Computed values

* CdN2Si (Pna21, #33), (100) slab: band alignment in G0W0 (on r²SCAN's bands) G₀W₀ ionisation potential (IP) 6.56 eV, EA (G0W0) 3.47 eV, height of the G0W0 conduction band minimum above the proton reduction level at pH 7 0.56 eV, G0W0 driving force for oxygen evolution at pH 7 1.30 eV, lower of the G0W0 driving forces for HER and OER on the most stable facet at pH 7 0.56 eV
* CdMg3Te4 (P-4m2, #115), (100) slab: band alignment in G0W0 (on r²SCAN's bands) G₀W₀ ionisation potential (IP) 6.96 eV, G0W0 electron affinity of the most stable surface 3.57 eV
* HfSiTe4 (Cmc21, #36), (010) slab: band alignment in G0W0 (on r²SCAN's bands) G₀W₀ ionisation potential (IP) 5.18 eV, EA (G0W0) 4.34 eV, VBO for holes coming from InP (G₀W₀, most stable face) -0.81 eV, limiting band-offset barrier for carriers from InP (G₀W₀) -0.81 eV, G0W0 conduction band offset relative to InP for the most stable surface 0.20 eV
* O9Te4 (R-3, #148), (0001) slab: band alignment in G0W0 (on r²SCAN's bands) G₀W₀ ionisation potential (IP) 8.02 eV, G0W0 electron affinity of the most stable surface 3.80 eV
* As2KPZn4 (P4/mmm, #123), (100) slab: band alignment in G0W0 (on r²SCAN's bands) G₀W₀ ionisation potential (IP) 5.48 eV, EA (G0W0) 4.67 eV
* Rb2GeTeO6 (R3), (11-20) surface: band alignment in G0W0 (on r²SCAN's bands) G₀W₀ ionisation potential (IP) 7.80 eV, EA (G0W0) 2.16 eV
* ilmenite-type O3TiZn, (0001) slab: band alignment in G0W0 (on r²SCAN's bands) G₀W₀ ionisation potential (IP) 7.66 eV, EA (G0W0) 2.62 eV
* AlLa3O6 (Cmc21, #36), (110) slab: band alignment in G0W0 (on r²SCAN's bands) G₀W₀ ionisation potential (IP) 6.12 eV, G0W0 electron affinity of the most stable surface -0.75 eV
* O6Sn3W (C2/c, #15), (010) slab: band alignment in G0W0 (on r²SCAN's bands) (remark: the crystal distorts in a learned potential) G₀W₀ ionisation potential (IP) 5.48 eV, G0W0 electron affinity of the most stable surface 3.30 eV
* Sr5Bi3N (I4/mcm), (100) surface: band alignment in G0W0 (on r²SCAN's bands) G₀W₀ ionisation potential (IP) 3.49 eV, EA (G0W0) 2.44 eV
* Ga2SiTe (P-4m2, #115), (112) slab, against: water: band alignment in G0W0 (on r²SCAN's bands) G₀W₀ ionisation potential (IP) 5.55 eV, EA (G0W0) 4.62 eV, height of the G0W0 conduction band minimum above the proton reduction level at pH 7 -0.60 eV, G0W0 driving force for oxygen evolution at pH 7 0.30 eV, lower of the G0W0 driving forces for HER and OER on the most stable facet at pH 7 -0.60 eV
* Ga2GeMgN4 (Pmn21, #31), (210) slab: band alignment in G0W0 (on r²SCAN's bands) G₀W₀ ionisation potential (IP) 7.04 eV, EA (G0W0) 3.03 eV